DFT results

RbMgPdF₆ (space group Imma, No. 74) / r2SCAN shifted to the HSE06 gap / direct absorption edge (α = 1 μm⁻¹) 2.95 eV / calculated energy difference ΔE (absorption onset minus band gap) 0.01 eV / direct absorption edge (α = 10 μm⁻¹) 3.30 eV / linear absorption coefficient (direct transitions, 589 nm) 0.00 per μm / photovoltaic efficiency limit of a 0.5 μm film from direct optical transitions 2.8 %
Na2Th(PO4)2 (space group C2/c) / r2SCAN shifted to the HSE06 gap / direct absorption edge (α = 1 μm⁻¹) 6.97 eV / calculated energy difference ΔE (absorption onset minus band gap) 0.06 eV / direct absorption edge (α = 10 μm⁻¹) 7.14 eV / linear absorption coefficient (direct transitions, 589 nm) 0.00 per μm / photovoltaic efficiency limit of a 0.5 μm film from direct optical transitions 0.0 %
CdNpCl₆ (space group C2/m, No. 12) / r2SCAN+rVV10 shifted to the HSE06 gap / direct absorption edge (α = 1 μm⁻¹) 3.55 eV / calculated energy difference ΔE (absorption onset minus band gap) 0.11 eV / direct absorption edge (α = 10 μm⁻¹) 4.49 eV / linear absorption coefficient (direct transitions, 589 nm) 0.00 per μm / photovoltaic efficiency limit of a 0.5 μm film from direct optical transitions 0.6 %
CaAg2MgCl6 (space group R3) / r2SCAN shifted to the HSE06 gap / direct absorption edge (α = 1 μm⁻¹) 5.14 eV / calculated energy difference ΔE (absorption onset minus band gap) 0.71 eV / direct absorption edge (α = 10 μm⁻¹) 5.96 eV / linear absorption coefficient (direct transitions, 589 nm) 0.00 per μm / photovoltaic efficiency limit of a 0.5 μm film from direct optical transitions 0.0 %
C9H17CoN6 (space group P-1) / r2SCAN+rVV10 shifted to the HSE06 gap / direct absorption edge (α = 1 μm⁻¹) 5.84 eV / calculated energy difference ΔE (absorption onset minus band gap) 0.11 eV / direct absorption edge (α = 10 μm⁻¹) 6.81 eV / linear absorption coefficient (direct transitions, 589 nm) 0.00 per μm / photovoltaic efficiency limit of a 0.5 μm film from direct optical transitions 0.0 %
RaZn(CO3)F2 (space group P63/m) / r2SCAN shifted to the HSE06 gap / direct absorption edge (α = 1 μm⁻¹) 7.84 eV / calculated energy difference ΔE (absorption onset minus band gap) 1.03 eV / direct absorption edge (α = 10 μm⁻¹) 8.48 eV / linear absorption coefficient (direct transitions, 589 nm) 0.00 per μm / photovoltaic efficiency limit of a 0.5 μm film from direct optical transitions 0.0 %
AcWO₄Br (space group C2/m, No. 12) / r2SCAN shifted to the HSE06 gap / direct absorption edge (α = 1 μm⁻¹) 4.77 eV / calculated energy difference ΔE (absorption onset minus band gap) 0.70 eV / direct absorption edge (α = 10 μm⁻¹) 5.55 eV / linear absorption coefficient (direct transitions, 589 nm) 0.00 per μm / photovoltaic efficiency limit of a 0.5 μm film from direct optical transitions 0.0 %
Pb₂V₃O₉ (space group Cc, No. 9) / r2SCAN+U shifted to the HSE06 gap / direct absorption edge (α = 1 μm⁻¹) 3.69 eV / calculated energy difference ΔE (absorption onset minus band gap) 0.73 eV / direct absorption edge (α = 10 μm⁻¹) 4.25 eV / linear absorption coefficient (direct transitions, 589 nm) 0.00 per μm / photovoltaic efficiency limit of a 0.5 μm film from direct optical transitions 1.4 %